{"compound": "tetragonal Ca2 Ge3 In1 Ir4", "space_group": "P-4m2, tetragonal", "method": "DFT-PBEsol", "remark": "without LO-TO splitting", "highest-frequency Γ mode without LO–TO splitting [cm^-1]": 284}
{"compound": "tetragonal P1 Te1 U1", "space_group": "P4/nmm, tetragonal", "method": "SevenNet-l3i5 (machine-learned potential)", "remark": "doubtful: it relaxed to a cell whose proportions differ from the given one's by over 8%; without LO-TO splitting", "highest-frequency Γ mode without LO–TO splitting [cm^-1]": 309}
{"compound": "Hf2Ti7C6", "space_group": "P1", "method": "PET-OMAD-S (machine-learned potential)", "remark": "without LO-TO splitting", "highest-frequency Γ mode without LO–TO splitting [cm^-1]": 706}
{"compound": "tetragonal Mn4 Ni1 Pd3", "space_group": "I4/mmm, tetragonal", "method": "DFT-PBEsol", "remark": "without LO-TO splitting", "highest-frequency Γ mode without LO–TO splitting [cm^-1]": 250}
{"compound": "PbZn4S3Se2", "space_group": "I-4m2", "method": "DFT-PBEsol", "remark": "without LO-TO splitting", "highest-frequency Γ mode without LO–TO splitting [cm^-1]": 309}
{"compound": "LaGdNi4Ga2", "space_group": "P-6m2", "method": "DFT-r2SCAN", "remark": "without LO-TO splitting", "highest-frequency Γ mode without LO–TO splitting [cm^-1]": 250}
{"compound": "Ta5V4Co", "space_group": "P4/mmm", "method": "PET-OMat-S (machine-learned potential)", "remark": "without LO-TO splitting", "highest-frequency Γ mode without LO–TO splitting [cm^-1]": 250}
{"compound": "BaMgTe2", "space_group": "P4/mmm", "method": "PET-OMAD-S (machine-learned potential)", "remark": "without LO-TO splitting", "highest-frequency Γ mode without LO–TO splitting [cm^-1]": 155}
{"compound": "tetragonal Ca1 Mo2 O8 Pb1", "space_group": "I-4, tetragonal", "method": "DFT-PBEsol", "remark": "without LO-TO splitting", "highest-frequency Γ mode without LO–TO splitting [cm^-1]": 868}
{"compound": "RhCu7", "space_group": "Fm-3m", "method": "PET-OMat-S (machine-learned potential)", "remark": "without LO-TO splitting", "highest-frequency Γ mode without LO–TO splitting [cm^-1]": 265}
{"compound": "monoclinic Ga1 In3 P2 Sb2", "space_group": "Cm, monoclinic", "method": "PET-MAD-S 1.6+D3(BJ) (machine-learned potential)", "remark": "without LO-TO splitting", "highest-frequency Γ mode without LO–TO splitting [cm^-1]": 325}
{"compound": "trigonal Al3 Ni2 Rh1", "space_group": "P3m1, trigonal", "method": "MACE-MPA-0 (machine-learned potential)", "remark": "without LO-TO splitting", "highest-frequency Γ mode without LO–TO splitting [cm^-1]": 347}
{"compound": "Sr3NiBi2O9", "space_group": "P-3m1", "method": "MACE-MPA-0 (machine-learned potential)", "remark": "without LO-TO splitting", "highest-frequency Γ mode without LO–TO splitting [cm^-1]": 679}
{"compound": "trigonal La1 O3 Y1", "space_group": "P3m1, trigonal", "method": "DFT-r2SCAN", "remark": "without LO-TO splitting", "highest-frequency Γ mode without LO–TO splitting [cm^-1]": 493}
{"compound": "monoclinic C2H4N4", "space_group": "P2_1/c, monoclinic", "system": "under 1.5 GPa pressure", "method": "rVV10", "remark": "without LO-TO splitting", "highest-frequency Γ mode without LO–TO splitting [cm^-1]": 3229}
{"compound": "monoclinic Pb4 Te5 Zn1", "space_group": "C2/m, monoclinic", "method": "MACE-MPA-0 (machine-learned potential)", "remark": "without LO-TO splitting", "highest-frequency Γ mode without LO–TO splitting [cm^-1]": 126}
{"compound": "Ag3Hg", "space_group": "Pm-3m", "method": "PET-OMAD-S (machine-learned potential)", "remark": "without LO-TO splitting", "highest-frequency Γ mode without LO–TO splitting [cm^-1]": 154}
{"compound": "tetragonal Al1 In1 Na2 S4", "space_group": "I-4, tetragonal", "method": "DFT-r2SCAN", "remark": "without LO-TO splitting", "highest-frequency Γ mode without LO–TO splitting [cm^-1]": 443}
{"compound": "tetragonal Al2 Fe1 Ir2 Mn1 Ti2", "space_group": "P-4m2, tetragonal", "method": "DFT-PBEsol", "remark": "without LO-TO splitting", "highest-frequency Γ mode without LO–TO splitting [cm^-1]": 396}
{"compound": "orthorhombic Ni1 Si3 Zr1", "space_group": "Cmmm, orthorhombic", "method": "MACE-MPA-0 (machine-learned potential)", "remark": "without LO-TO splitting", "highest-frequency Γ mode without LO–TO splitting [cm^-1]": 475}
{"compound": "tetragonal Al1 W8", "space_group": "I4/mmm, tetragonal", "method": "EAM (force field)", "remark": "without LO-TO splitting", "highest-frequency Γ mode without LO–TO splitting [cm^-1]": 300}
{"compound": "orthorhombic Hg5 Se4 Sn1 Te2", "space_group": "Pmm2, orthorhombic", "method": "PET-MAD-S 1.6 (machine-learned potential)", "remark": "without LO-TO splitting", "highest-frequency Γ mode without LO–TO splitting [cm^-1]": 148}
{"compound": "hexagonal Mg1 Pb1 S1 Se1", "space_group": "P-6m2, hexagonal", "method": "DFT-PBEsol", "remark": "without LO-TO splitting", "highest-frequency Γ mode without LO–TO splitting [cm^-1]": 347}
{"compound": "CsGeSbCl6", "space_group": "P312", "method": "DFT-PBEsol", "remark": "without LO-TO splitting", "highest-frequency Γ mode without LO–TO splitting [cm^-1]": 244}